{"compound": "PbHF3", "space_group": "P21/m", "method": "r2SCAN meta-GGA", "electric field gradient Vzz at Pb [×10²¹ V/m²]": 8.01, "ηQ(Pb)": 0.43, "electric field gradient Vzz at H [×10²¹ V/m²]": 1.37, "ηQ(H)": 0.01, "abs(CQ) for H [MHz]": 0.095, "highest H NQR frequency [MHz]": 0.071}